ordered Ga0.75Al0.25As (space group Amm2) by PBEsol → lattice constant a 4.027 Å, lattice constant b 8.047 Å, lattice constant c 11.36 Å
Hf2SSe2Te, two-dimensional (2D) nanosheet by r2SCAN+rVV10 → electron affinity 4.83 eV
CdGa2S4 (space group Fd-3m) by r2SCAN → lattice constant a 10.42 Å
ordered Si0.5Ge0.5 (space group Imm2), biaxial ε_∥ = -1% on (001) ≡ {100}_tet by LDA → calculated gap between filled and empty levels 0.000 eV